Computed values

formula; space group; theory; shear elastic modulus [GPa]; Young's modulus [GPa]
monoclinic lanthanum cerium titanium oxide (LaCeTiO₅); P2₁/m, monoclinic; r2SCAN meta-GGA; 52; 137
monoclinic calcium beryllium zinc phosphide (Ca₂BeZn₃P₄); P2₁/m, monoclinic; r2SCAN meta-GGA; 53; 130
rhombohedral indium aluminum arsenide (In₆AlAs₇); R3, rhombohedral; r2SCAN+rVV10; 31; 79
Re5RuN2; Pmc21; r2SCAN meta-GGA; 213; 545